{"compound": "NbCo3C4", "space_group": "Pm-3m", "method": "DFT-PBEsol", "remark": "doubtful: the cell and its end members may not have kept one structure", "excess enthalpy over a mechanical mixture of Fm-3m NbC and Fm-3m CoC [meV per atom]": 135.4}